Q: What does PET-OMat-S (machine-learned potential) give for Ca2Rh3Ni (R-3m) (-1% uniaxial strain along [1-100]) (remark: without LO-TO splitting)?
A: The highest-frequency Γ mode without LO–TO splitting is 255 cm^-1.

Task: estimate the DFT (PBEsol) result for LaRu2Si2N (I4/mmm) (+3% strain along [110], no Poisson relaxation).
Answer: frequency of the lowest Γ-point optical mode (negative values denote imaginary frequencies) 39.10 cm^-1

Q: What does PBEsol+U give for the vanadium tungsten oxide V6WO12 (R-3)?
A: The maximum site-projected spin moment is 1.912 Bohr magnetons.

Task: estimate the revTPSS result for the W-Mo-Ni compound W2MoNi (P4/mmm).
Answer: E_form 0.17 eV per atom

Q: What does vdW-DF-cx give for the sodium lithium antimonide Na2LiSb (P63/mmc)?
A: The single-crystal elastic constant C33 is 48.01 GPa, the single-crystal elastic constant C44 is 13.08 GPa, the VRH Poisson's ratio is 0.187, the longitudinal sound velocity v_l (polycrystalline) is 4.033 km s⁻¹, the polycrystalline transverse sound velocity is 2.503 km s⁻¹ and the Debye temperature (elastic) is 276.3 K.

Q: What does HSE06 hybrid DFT give for MgP2O6 (P-31m)?
A: The volume per atom is 8.6 Å^3/atom.

Task: estimate the DFT (PBEsol) result for Au2Al (Cmmm).
Answer: mean density of states in a window of roughly ±0.2 eV centred on E_F 0.217 states/eV per atom

Task: estimate the HSE06 hybrid DFT result for the Be-Ir-In compound Be4IrIn (F-43m) (cell parameters taken from Be4IrAl).
Answer: calculated lowest direct bandgap 1.547 eV

Q: What does PET-MAD-S 1.6 (machine-learned potential) give for the barium thallium oxide Ba2Tl2O5 (Ima2) (under biaxial strain of +1.2% in the (001) plane)?
A: The frequency of the lowest Γ-point optical mode (negative values denote imaginary frequencies) is -128.9 cm^-1.

Task: estimate the DFT (PBEsol) result for the Pd-In-Ga compound Pd2InGa (Fm-3m) (cell parameters taken from Pd2InAl).
Answer: mean density of states in a window of roughly ±0.2 eV centred on E_F 0.371 states/eV per atom, average electron speed at the Fermi level 8.891 10⁵ m/s, polarization-averaged intraband plasma energy 7.317 eV and direction-averaged resistivity scaling figure of merit (ρ_0λ) 8.725 10⁻¹⁶ Ω m²

Task: estimate the AM05 result for Au2Ga (P63/mmc).
Answer: frequency of the lowest Γ-point optical mode (negative values denote imaginary frequencies) 63.75 cm^-1

Task: estimate the r2SCAN meta-GGA result for the Ni-Cu compound Ni2Cu3 (C2/m).
Answer: E_form 0.05 eV per atom

Task: estimate the DFT (PBEsol) result for Cd2HgZnTe4 (Pm).
Answer: E_form -0.31 eV per atom

Task: estimate the DFT (PBEsol) result for Ca4GeS5 (I4).
Answer: Debye temperature (elastic) 423.7 K

Q: What does TASK give for Hg2CdSeTe2 (Cm)?
A: The calculated E_g is 0.39 eV.

Q: What does HSE12s give for CuIn3As2S2 (P-4m2) (cell parameters taken from CuIn3P2S2)?
A: The calculated lowest direct bandgap is 0.995 eV.

Task: estimate the WC result for the strontium copper silicide SrCu2Si2 (I4/mmm).
Answer: mean density of states in a window of roughly ±0.2 eV centred on E_F 0.324 states/eV per atom

Q: What does HSE06 hybrid DFT give for TiSi3C4 (Pmm2) (under biaxial strain of -0.5% in the (001) plane)?
A: The calculated lowest direct bandgap is 2.300 eV.

Task: estimate the rVV10 result for WMoTe3Se (Cm) (remark: doubtful: it relaxed to a cell whose proportions differ from the given one's by over 8%).
Answer: volume per atom 25.2 Å^3/atom

Q: What does MS2 give for γ-Nb4N3 (I4/mmm) (remark: doubtful: it includes the strain energy of another functional's geometry)?
A: The E_form is -1.09 eV per atom.

Q: What does MACE-MPA-0 (machine-learned potential) give for the zirconium titanium gold nitride Zr2TiAuN (P4/mmm)?
A: The frequency of the lowest Γ-point optical mode (negative values denote imaginary frequencies) is 74.79 cm^-1.

Q: What does PET-OMat-S+D3(BJ) (machine-learned potential) give for Al4Sb3As (P-43m)?
A: The directionally averaged lattice thermal conductivity κ_L at 300 K is 31.58 W/m·K and the average κ_L at 300 K (isotopically pure) is 32.16 W/m·K.

Task: estimate the DFT (PBEsol) result for the zirconium molybdenum vanadium nitride ZrMo4VN6 (R3).
Answer: mean density of states in a window of roughly ±0.4 eV centred on E_F 0.545 states/eV per atom, VRH shear modulus G 172.9 GPa, Hill Young's modulus E_H 444.6 GPa, single-crystal elastic constant C11 599.9 GPa, single-crystal elastic constant C12 234.6 GPa and single-crystal elastic constant C13 201.8 GPa

Task: estimate the r2SCAN meta-GGA result for WNbSi (Pmmn).
Answer: λ_e-ph 0.493 and mean free path of electrons at 300 K 4.510 nm